Calculated properties

Crystal & Case & Method & Remark & Result \\
\hline
amorphous InGaZnO$_{4}$ cooled from the melt at 270 K/ps & O atom (bonded to 1 In, 1 Ga and 2 Zn; 3.09 Å from the defect) at interstitial H (charge -1; as H on metal; nearest metals Ga at 1.6 Å, Zn at 2.3 Å, Zn at 2.5 Å, In at 3.1 Å and Ga at 3.1 Å) & HSE06 on r2SCAN geometries & such values missed their lab check; a learned potential made the glass; usually not the lowest form at this charge & ¹⁷O quadrupolar coupling constant C_Q 2.96 MHz \\
amorphous phase of In-Ga-Zn-O with 5:1:6 cation stoichiometry & O atom (bonded to 1 In and 3 Zn; 3.25 Å from the defect) at an O vacancy holding two H (charge 0; as two H on metals; the missing O was bonded to 2 In and 1 Ga; nearest metals Ga at 1.8 Å, In at 2.1 Å, Zn at 3.0 Å, In at 3.2 Å and Zn at 3.4 Å) & LAK on r2SCAN geometries & such values missed their lab check; a learned potential made the glass; includes a lasting rearrangement of the glass & ¹⁷O quadrupolar coupling constant C_Q 3.20 MHz \\
amorphous In-Zn mixed oxide with a molar In-to-Zn ratio of 1:1 & O atom (bonded to 2 In and 2 Zn; 3.76 Å from the defect) at an O vacancy (charge +2; the missing O was bonded to 2 In and 2 Zn; nearest metals Zn at 2.1 Å, In at 2.3 Å, In at 2.5 Å, Zn at 3.0 Å and Zn at 3.1 Å) & r²SCAN & such values missed their lab check; a learned potential made the glass & ¹⁷O quadrupolar coupling constant C_Q -2.37 MHz; EFG tensor asymmetry 0.88 \\
amorphous In-Ga-Zn oxide (In:Ga:Zn = 1:3:6) & O atom (bonded to 1 Ga and 3 Zn; 2.83 Å from the defect) at interstitial H (charge -1; as H on metal; nearest metals Ga at 1.6 Å, Ga at 2.3 Å, Zn at 2.6 Å, Zn at 3.1 Å and Zn at 3.3 Å) & LAK on r2SCAN geometries & such values missed their lab check; a learned potential made the glass; usually not the lowest form at this charge; the sign means little, as η is near 1 & ¹⁷O quadrupolar coupling constant C_Q -1.78 MHz \\
amorphous phase of In-Ga-Zn-O with 1:1:2 cation stoichiometry & O atom (bonded to 2 In and 2 Zn; 3.18 Å from the defect) at interstitial H (charge -1; as a hydroxyl; nearest metals Zn at 2.4 Å, Ga at 2.6 Å, Ga at 2.7 Å, Zn at 3.0 Å and Ga at 3.0 Å) & LAK on r2SCAN geometries & such values missed their lab check; a learned potential made the glass; metals trap two of the electrons, and in HSE06 such forms are almost never as stable as charge +1; the sign means little, as η is near 1 & ¹⁷O quadrupolar coupling constant C_Q -2.09 MHz \\
amorphous In-Zn mixed oxide with a molar In-to-Zn ratio of 1:2 & O atom (bonded to 3 In and 1 Zn; 3.07 Å from the defect) at interstitial H (charge -1; as H on metal; nearest metals In at 1.9 Å, In at 1.9 Å, In at 3.1 Å, Zn at 3.1 Å and Zn at 3.2 Å) & LAK on r2SCAN geometries & such values missed their lab check; a learned potential made the glass; usually not the lowest form at this charge & ¹⁷O quadrupolar coupling constant C_Q 1.63 MHz \\
amorphous phase of In-Ga-Zn-O with 2:3:1 cation stoichiometry & O atom (bonded to 1 In and 2 Ga; to 1 In, 2 Ga and 1 Zn without the defect; 2.48 Å from the defect) at an O vacancy (charge 0; the missing O was bonded to 2 In and 1 Ga; nearest metals In at 2.2 Å, In at 2.3 Å, Ga at 2.9 Å, In at 3.0 Å and Zn at 3.4 Å) & LAK on r2SCAN geometries & such values missed their lab check; a learned potential made the glass; it may ionize in a larger cell & ¹⁷O quadrupolar coupling constant C_Q 3.09 MHz \\
amorphous phase of In-Ga-Zn-O with 2:1:3 cation stoichiometry & O atom (bonded to 2 In and 2 Zn; 3.05 Å from the defect) at an O vacancy (charge 0; the missing O was bonded to 1 In, 1 Ga and 2 Zn; nearest metals Ga at 1.7 Å, In at 1.9 Å, Zn at 2.0 Å, Zn at 2.6 Å and Ga at 2.8 Å) & r²SCAN & such values missed their lab check; a learned potential made the glass; it may ionize in a larger cell & ¹⁷O quadrupolar coupling constant C_Q 3.35 MHz; EFG tensor asymmetry 0.44 \\
amorphous In-Zn mixed oxide with a molar In-to-Zn ratio of 1:3 & O atom (bonded to 1 In and 3 Zn; 3.54 Å from the defect) at an O vacancy (charge 0; the missing O was bonded to 2 In and 2 Zn; nearest metals Zn at 1.6 Å, In at 2.0 Å, Zn at 2.2 Å, In at 2.6 Å and Zn at 2.7 Å) & LAK on r2SCAN geometries & such values missed their lab check; a learned potential made the glass; it may ionize in a larger cell & ¹⁷O quadrupolar coupling constant C_Q -2.17 MHz \\
amorphous In-Ga-Zn oxide (In:Ga:Zn = 1:3:2) & O atom (bonded to 1 In and 2 Ga at 1.93 to 2.10 Å), defect-free, quenched sample 1 & HSE06 on r2SCAN geometries & such values missed their lab check; a learned potential made the glass & ¹⁷O quadrupolar coupling constant C_Q 4.58 MHz \\
amorphous Ga2O3 & O atom (bonded to 3 Ga at 1.85 to 1.88 Å), defect-free, quenched sample 2 & HSE06 on r2SCAN geometries & such values missed their lab check; a learned potential made the glass & ¹⁷O quadrupolar coupling constant C_Q 5.77 MHz \\
amorphous In-Ga-Zn oxide (In:Ga:Zn = 4:2:3) & O atom (bonded to 2 Ga and 2 Zn; 2.84 Å from the defect) at an O vacancy (charge +2; the missing O was bonded to 2 In and 2 Zn; nearest metals Zn at 2.3 Å, In at 2.5 Å, Zn at 2.6 Å, In at 3.1 Å and In at 3.3 Å) & HSE06 on r2SCAN geometries & such values missed their lab check; a learned potential made the glass & ¹⁷O quadrupolar coupling constant C_Q 3.38 MHz \\